First-principles data

Calculations on AlF6LiMn (R3) with DFT (PBE) yield an average volume per atom of 12 Å³ per atom.